DFT results

crystal; case; functional; remark; result
reduced-density amorphous InGaZnO4 (ρ = 5.24 g cm⁻³); random atom, defectless; r²SCAN ΔSCF; "not checked against measurements; a learned potential made the glass"; "site-averaged oxygen 1s core-electron binding energy shift (ΔCEBE) for the 4 sites bonded to 1 gallium and 2 zinc atoms, relative to the oxygen mean in the defect-free film -0.05 eV; site-averaged oxygen 1s core-electron binding energy shift (ΔCEBE) for the 3 sites bonded to 2 indium and 1 gallium atoms, relative to the oxygen mean in the defect-free film -0.07 eV; site-averaged oxygen 1s core-electron binding energy shift (ΔCEBE) for the 7 sites bonded to 2 indium and 2 zinc atoms, relative to the oxygen mean in the defect-free film -0.23 eV; site-averaged oxygen 1s core-electron binding energy shift (ΔCEBE) for the 6 sites bonded to 1 indium and 2 gallium atoms, relative to the oxygen mean in the defect-free film 0.29 eV; ΔE_B(O 1s) relative to the O average in the defect-free film (mean of the 13 sites coordinated to 1 In, 1 Ga and 1 Zn) -0.14 eV; ΔE_B(O 1s) relative to the O average in the defect-free film (mean of the 3 sites coordinated to 1 In, 1 Ga and 2 Zn) 0.19 eV"
an extra Ru atom in amorphous MgSiO3; mean over cells' lowest sites; r²SCAN+rVV10 on r²SCAN geometries; "not checked against measurements; a learned potential made the glass; inside a band"; (+4/+3) CTL above the VBM -0.02 eV